Computed values

Crystal  System  Method  Remark  Quadrupole coupling C_Q of ¹⁷O [MHz]  Field-gradient asymmetry η
InGaZnO4 (amorphous, quench rate = 3 K/ps)  O atom (bonded to 1 In, 1 Ga and 1 Zn; 2.49 Å from the defect) at an O vacancy (charge +2; the missing O was bonded to 1 In, 1 Ga and 2 Zn; nearest metals Zn at 2.2 Å, In at 2.5 Å, Ga at 2.7 Å, Zn at 3.0 Å and In at 3.5 Å)  r2SCAN  such values missed their lab check; a learned potential made the glass; includes a lasting rearrangement of the glass  5.39  0.28